Simulation summary

| Crystal | Space group | Functional | Result |
|---|---|---|---|
| Br₈CaPb₃ | R3̄m, No. 166 | r²SCAN with spin–orbit coupling | VB spin splitting 0.00 meV; valence-band spin-splitting constant 0.00 eV Å; SOC-induced conduction-band spin splitting 0.00 meV; CB spin-splitting coefficient α 0.00 eV Å |
| Cu₂MgS₄Ti | I4̄2m, No. 121 | r²SCAN with spin–orbit coupling | VB spin splitting 0.00 meV; SOC-induced conduction-band spin splitting 0.00 meV |
| kesterite AgCuSe₄SnZn | - | r²SCAN with spin–orbit coupling | VB spin splitting 1 meV; valence-band spin-splitting constant 0.15 eV Å; SOC-induced conduction-band spin splitting 2 meV; CB spin-splitting coefficient α 0.46 eV Å |
| CsI₄Na₂Tl | P2/m, No. 10 | r²SCAN with spin–orbit coupling | VB spin splitting 0.00 meV; valence-band spin-splitting constant 0.00 eV Å; SOC-induced conduction-band spin splitting 0.00 meV; CB spin-splitting coefficient α 0.00 eV Å |
| Br₈Ge₂KY | P1̄, No. 2 | r²SCAN with spin–orbit coupling | VB spin splitting 0.00 meV; valence-band spin-splitting constant 0.00 eV Å; SOC-induced conduction-band spin splitting 0.00 meV; CB spin-splitting coefficient α 0.00 eV Å |
| F₄HK₅ | R3̄m, No. 166 | r²SCAN with spin–orbit coupling | VB spin splitting 0.00 meV; valence-band spin-splitting constant 0.00 eV Å; SOC-induced conduction-band spin splitting 0.00 meV; CB spin-splitting coefficient α 0.00 eV Å |
| Ag₂AlScTe₄ | I4̄, No. 82 | r²SCAN with spin–orbit coupling | VB spin splitting 87 meV; valence-band spin-splitting constant 0.23 eV Å; SOC-induced conduction-band spin splitting 0.00 meV |
| AlNOZn | Pca2₁, No. 29 | r²SCAN with spin–orbit coupling | VB spin splitting 3 meV; SOC-induced conduction-band spin splitting 0.00 meV |
| Rb2NaBiBr6 | P21/c | r²SCAN with spin–orbit coupling | VB spin splitting 0.00 meV; valence-band spin-splitting constant 0.00 eV Å; SOC-induced conduction-band spin splitting 0.00 meV; CB spin-splitting coefficient α 0.00 eV Å |
| CeFN | P4/nmm, No. 129 | r²SCAN with spin–orbit coupling | VB spin splitting 0.00 meV; valence-band spin-splitting constant 0.00 eV Å; SOC-induced conduction-band spin splitting 0.00 meV; CB spin-splitting coefficient α 0.00 eV Å |
| AuCsS₃Si | C2/m, No. 12 | r²SCAN with spin–orbit coupling | VB spin splitting 0.00 meV; valence-band spin-splitting constant 0.00 eV Å; SOC-induced conduction-band spin splitting 0.00 meV; CB spin-splitting coefficient α 0.00 eV Å |
| Br₄CdCs₂ | Pnma, No. 62 | r²SCAN with spin–orbit coupling | VB spin splitting 0.00 meV; valence-band spin-splitting constant 0.00 eV Å; SOC-induced conduction-band spin splitting 0.00 meV; CB spin-splitting coefficient α 0.00 eV Å |
| S₃SeTaTl₃ | R3m, No. 160 | r²SCAN with spin–orbit coupling | VB spin splitting 0.00 meV; valence-band spin-splitting constant 0.18 eV Å; SOC-induced conduction-band spin splitting 35 meV; CB spin-splitting coefficient α 0.36 eV Å |
| C₂₁H₄₀N₈O₁₁ | P1, No. 1 | r²SCAN with spin–orbit coupling | VB spin splitting 0.00 meV; SOC-induced conduction-band spin splitting 0.00 meV |
| C16H15N3O5 | P-1 | r²SCAN with spin–orbit coupling | VB spin splitting 0.00 meV; valence-band spin-splitting constant 0.00 eV Å; SOC-induced conduction-band spin splitting 0.00 meV; CB spin-splitting coefficient α 0.00 eV Å |
| C₉H₉FN₂O | P1̄, No. 2 | r²SCAN with spin–orbit coupling | VB spin splitting 0.00 meV; valence-band spin-splitting constant 0.00 eV Å; SOC-induced conduction-band spin splitting 0.00 meV; CB spin-splitting coefficient α 0.00 eV Å |
| Cs2PbF4 | I4/mmm | r²SCAN with spin–orbit coupling | VB spin splitting 0.00 meV; valence-band spin-splitting constant 0.00 eV Å; SOC-induced conduction-band spin splitting 0.00 meV; CB spin-splitting coefficient α 0.00 eV Å |
| Be₂BiCl₈Cs | R3̄, No. 148 | r²SCAN with spin–orbit coupling | VB spin splitting 0.00 meV; valence-band spin-splitting constant 0.00 eV Å; SOC-induced conduction-band spin splitting 0.00 meV; CB spin-splitting coefficient α 0.00 eV Å |
| C₁₅H₁₀BF₂N₃O₂ | P1̄, No. 2 | r²SCAN with spin–orbit coupling | VB spin splitting 0.00 meV; valence-band spin-splitting constant 0.00 eV Å; SOC-induced conduction-band spin splitting 0.00 meV; CB spin-splitting coefficient α 0.00 eV Å |
| Ag₂BaSe₃SiTe | P1, No. 1 | r²SCAN with spin–orbit coupling | VB spin splitting 0.00 meV; valence-band spin-splitting constant 0.10 eV Å; SOC-induced conduction-band spin splitting 0.00 meV; CB spin-splitting coefficient α 0.09 eV Å |
| MgO | R3̄m, No. 166 | r²SCAN with spin–orbit coupling | VB spin splitting 0.00 meV; valence-band spin-splitting constant 0.00 eV Å; SOC-induced conduction-band spin splitting 0.00 meV; CB spin-splitting coefficient α 0.00 eV Å |
| GeSe₂Sr | C2/c, No. 15 | r²SCAN with spin–orbit coupling | VB spin splitting 0.00 meV; valence-band spin-splitting constant 0.00 eV Å; SOC-induced conduction-band spin splitting 0.00 meV; CB spin-splitting coefficient α 0.00 eV Å |
| AgInAs2O7 | C2/c | r²SCAN with spin–orbit coupling | VB spin splitting 0.00 meV; valence-band spin-splitting constant 0.00 eV Å; SOC-induced conduction-band spin splitting 0.00 meV; CB spin-splitting coefficient α 0.00 eV Å |
| CsNaO₈Re₂ | P3̄m1, No. 164 | r²SCAN with spin–orbit coupling | VB spin splitting 0.00 meV; valence-band spin-splitting constant 0.00 eV Å; SOC-induced conduction-band spin splitting 0.00 meV; CB spin-splitting coefficient α 0.00 eV Å |
| F₈GaKSn₂ | P1̄, No. 2 | r²SCAN with spin–orbit coupling | VB spin splitting 0.00 meV; valence-band spin-splitting constant 0.00 eV Å; SOC-induced conduction-band spin splitting 0.00 meV; CB spin-splitting coefficient α 0.00 eV Å |
| KScSnBr6 | P-31c | r²SCAN with spin–orbit coupling | VB spin splitting 0.00 meV; valence-band spin-splitting constant 0.00 eV Å; SOC-induced conduction-band spin splitting 0.00 meV; CB spin-splitting coefficient α 0.00 eV Å |
| AtCl3 | Cmc21 | r²SCAN with spin–orbit coupling | VB spin splitting 110 meV; valence-band spin-splitting constant 0.50 eV Å; SOC-induced conduction-band spin splitting 510 meV |
| Ba2As3O6Br | P21/m | r²SCAN with spin–orbit coupling | VB spin splitting 0.00 meV; valence-band spin-splitting constant 0.00 eV Å; SOC-induced conduction-band spin splitting 0.00 meV; CB spin-splitting coefficient α 0.00 eV Å |
| BiNaSSe | R3m, No. 160 | r²SCAN with spin–orbit coupling | VB spin splitting 61 meV; SOC-induced conduction-band spin splitting 0.00 meV |
| ZnO | Pbca | r²SCAN with spin–orbit coupling | VB spin splitting 0.00 meV; valence-band spin-splitting constant 0.00 eV Å; SOC-induced conduction-band spin splitting 0.00 meV; CB spin-splitting coefficient α 0.00 eV Å |
| KBiMgF6 | P-31c | r²SCAN with spin–orbit coupling | VB spin splitting 0.00 meV; valence-band spin-splitting constant 0.00 eV Å; SOC-induced conduction-band spin splitting 0.00 meV; CB spin-splitting coefficient α 0.00 eV Å |
| kyanite (Al₂O₅Si) | P1̄, No. 2 | r²SCAN with spin–orbit coupling | VB spin splitting 0.00 meV; valence-band spin-splitting constant 0.00 eV Å; SOC-induced conduction-band spin splitting 0.00 meV; CB spin-splitting coefficient α 0.00 eV Å |